shorted Ga0.67Sc0.33N thin-film capacitor (wurtzite structure, (0001) orientation) with MoN(0001) electrodes terminated by molybdenum, 8 cation planes thick, ordered alloy with zigzag chains of the rarer cation, NiAs-type MoN strained to fit the film, single domain, at the interface that the polarization points away from by r2SCAN+rVV10 (remark: not checked against measurements; an interface reacted) → area-normalised count of contacts from film scandium to electrode molybdenum 10.6 per nm², minimum distance between Sc in the film and Mo in the electrode 2.99 Å, average Sc(film)–Mo(electrode) contact distance 3.03 Å